Formula	Case	Method	Remark	Result
amorphous phase of InGaZnO4 (3 K/ps quench)	O atom (bonded to 2 In and 1 Ga; 2.57 Å from the defect) at interstitial H (charge +1; as a hydroxyl; nearest metals Zn at 2.4 Å, In at 2.6 Å, In at 2.7 Å, Zn at 2.9 Å and Zn at 3.0 Å)	LAK on r2SCAN geometries	such values missed their lab check; a learned potential made the glass	quadrupole coupling C_Q of ¹⁷O 5.47 MHz
amorphous In-Ga-Zn oxide (In:Ga:Zn = 3:1:2)	O atom (bonded to 3 In and 1 Zn; 3.76 Å from the defect) at an O vacancy holding one H (charge +1; as H on metal; the missing O was bonded to 2 In and 1 Ga; nearest metals Ga at 1.8 Å, In at 2.2 Å, In at 2.4 Å, Ga at 3.4 Å and Zn at 3.5 Å)	r²SCAN	such values missed their lab check; a learned potential made the glass; the sign means little, as η is near 1	quadrupole coupling C_Q of ¹⁷O -1.59 MHz; field-gradient asymmetry η 0.90
amorphous In-Zn-O with In:Zn = 1:5	O atom (bonded to 4 Zn; 2.95 Å from the defect) at an O vacancy holding one H (charge +1; as H on metal; the missing O was bonded to 4 Zn; nearest metals Zn at 2.0 Å, Zn at 2.1 Å, Zn at 2.2 Å, Zn at 2.6 Å and Zn at 3.6 Å)	r²SCAN	such values missed their lab check; a learned potential made the glass; includes a lasting rearrangement of the glass	quadrupole coupling C_Q of ¹⁷O -2.03 MHz; field-gradient asymmetry η 0.57
amorphous In-Ga-O with In:Ga = 3:1	O atom (bonded to 3 In and 1 Ga at 1.82 to 2.41 Å), sample 3, generated by quenching, no defect introduced	LAK on r2SCAN geometries	such values missed their lab check; a learned potential made the glass	quadrupole coupling C_Q of ¹⁷O -2.69 MHz
amorphous In-Ga-Zn oxide (In:Ga:Zn = 1:3:6)	O atom (bonded to 1 In, 2 Ga and 1 Zn at 1.84 to 2.37 Å), defect-free, quenched sample 3	r2SCAN with semicore states	such values missed their lab check; a learned potential made the glass	quadrupole coupling C_Q of ¹⁷O 3.28 MHz
amorphous 2:1:2 indium-gallium-zinc oxide	O atom (bonded to 3 In and 1 Zn; 3.97 Å from the defect) at interstitial H (charge -1; as a hydroxyl; nearest metals Ga at 2.4 Å, Zn at 2.4 Å, Zn at 2.6 Å, Zn at 2.7 Å and Zn at 2.9 Å)	r²SCAN	such values missed their lab check; a learned potential made the glass; metals trap two of the electrons, and in HSE06 such forms are almost never as stable as charge +1; includes a lasting rearrangement of the glass	quadrupole coupling C_Q of ¹⁷O -2.19 MHz; field-gradient asymmetry η 0.05
amorphous In-Ga-Zn oxide (In:Ga:Zn = 1:1:4)	O atom (bonded to 1 In, 1 Ga and 1 Zn; 1.85 Å from the defect) at interstitial H (charge -1; as a hydroxyl; nearest metals Ga at 2.5 Å, Zn at 2.6 Å, Zn at 2.6 Å, In at 2.6 Å and Zn at 2.7 Å)	r²SCAN	such values missed their lab check; a learned potential made the glass; it may ionize in a larger cell; metals trap two of the electrons, and in HSE06 such forms are almost never as stable as charge +1	quadrupole coupling C_Q of ¹⁷O 3.92 MHz; field-gradient asymmetry η 0.54
amorphous In-Ga-O with In:Ga = 1:1	O atom (bonded to 3 In and 1 Ga; 3.97 Å from the defect) at interstitial H (charge -1; as a hydroxyl; nearest metals Ga at 2.5 Å, In at 2.7 Å, Ga at 2.8 Å, In at 3.1 Å and Ga at 3.3 Å)	HSE06 on r2SCAN geometries	such values missed their lab check; a learned potential made the glass; it may ionize in a larger cell; metals trap two of the electrons, and in HSE06 such forms are almost never as stable as charge +1; includes a lasting rearrangement of the glass; the sign means little, as η is near 1	quadrupole coupling C_Q of ¹⁷O -3.13 MHz